First-principles data

Formula	Case	Method	Remark	Result
surface step CH3CH2OH* + Cl* → CH3CH2O* + HCl* on the (111) face of copper	-	harmonic transition-state theory on rev-vdW-DF2	this method missed its lab check on barriers	log10 of the backward rate constant in s⁻¹ (300 °C, per site at unit coverages) 11.2
orthorhombic Pca2₁ HfO2	(011) film, +2% biaxial strain, homogeneous switching via Pbcm with O crossing the cation planes	r²SCAN+rVV10	this method missed its lab check; real films switch at far lower fields	intrinsic coercive field from the path's steepest slope (forward) 16.6 MV/cm; intrinsic coercive field from the path's steepest slope (backward) 16.6 MV/cm